Computed values

Crystal & Case & Theory & Remark & Formation energy of the O-rich interface from the stoichiometric one, referenced to O$_2$ at 0 K without correction [eV per O added] \\
\hline
(001)-oriented polar orthorhombic HfO$_2$ (space group Pca2_1) between short-circuited (110)-oriented tungsten electrodes & 8 cation planes thick, bcc W strained to fit the film, abrupt single-domain model, polarization counted from cubic fluorite, with 1 O added for each outermost cation at its top interface, polarized toward the top interface & PBEsol on r²SCAN+rVV10 geometries & not checked against measurements; includes any change in the interface's reconstruction & -3.86 \\
(001)-oriented polar orthorhombic Hf$_{0.5}$Zr$_{0.5}$O$_2$ (space group Pca2_1) between short-circuited tantalum-terminated TaN(111) electrodes & 8 cation layers thick, ordered alloy, rock-salt TaN strained to match the film, abrupt interfaces, single domain, polarization referenced to cubic fluorite, 1/2 extra O per outermost cation at the top interface, polarization pointing toward that interface & PBEsol on r²SCAN+rVV10 geometries & not checked against measurements; an electrode reconstructed; an electrode reconstructed in the reference capacitor; includes any change in the interface's reconstruction & -4.49 \\
a shorted capacitor of polar (Pca21) ZrO2 (001) between W(110) electrodes & 8 cation planes thick, bcc W strained to fit the film, abrupt single-domain model, polarization counted from cubic fluorite, with 1 O added for each outermost cation at its top interface, polarized toward the top interface & PBEsol with a finer k-mesh on r²SCAN+rVV10 geometries & not checked against measurements; includes any change in the interface's reconstruction & -3.85 \\
w-Al$_{0.67}$Sc$_{0.33}$N(0001) capacitor (Pt(111) electrodes, shorted, V = 0) & 8 cation planes thick, ordered alloy with zigzag chains of the rarer cation, fcc Pt strained to fit the film, single domain, with 1/3 O added for each outermost cation at its top interface, polarized away from the top interface & PBEsol with a finer k-mesh on r²SCAN+rVV10 geometries & not checked against measurements; an interface reacted; includes any change in the interface's reconstruction & -3.00 \\
Pca2_1 Hf$_{0.5}$Zr$_{0.5}$O$_2$(111) ferroelectric capacitor with Pt(111) electrodes under short-circuit boundary conditions & 6 cation planes thick, ordered alloy, fcc Pt strained to fit the film, abrupt single-domain model, polarization counted from cubic fluorite, with 1 O added for each outermost cation at its top interface, polarized away from the top interface & PBEsol with a finer k-mesh on r²SCAN+rVV10 geometries & not checked against measurements; an electrode reconstructed; an energy is sensitive to the k-mesh; an electrode reconstructed in the reference capacitor; includes any change in the interface's reconstruction & -0.65 \\